We ran HISS on La3Au2 (space group No. 139) and found that its calculated VBM–CBM gap is 0.0 eV.

We ran WC on Al2W3Ni (space group No. 5) (pressurized to 8 GPa) and found that its density of electronic states g(E) within roughly 0.2 eV on either side of the Fermi level is 0.732 states/eV per atom.